Calculated properties

T2-MgAl2C2 [P-3m1], B on C's site
functional: the study of a defect (r2SCAN+rVV10, along one configuration coordinate)
width of the acceptor-related luminescence band at room temperature: 0.40 eV
total Huang-Rhys (HR) factor of the defect centre: 5.7

Pb4BiFeTi4O15 [Cmm2]
functional: a search for hops corrected in HSE06 (with a learned potential, which alone relaxed some or all structures)
remark: here with no correction for the supercell's size
lowest barrier to long-range interstitial Cu migration with the HSE06 hybrid functional: 0.65 eV

Y2O3 [R-3c]
functional: r²SCAN
modulus of rigidity: 67 GPa
elastic modulus: 174 GPa
measured: Y2O3 (Ia-3): shear modulus 67 GPa, Young's modulus 173 GPa (polycrystal, 293 K)

HgGa2O4 [C2/m]
functional: r²SCAN
volume: 12 Å³ per atom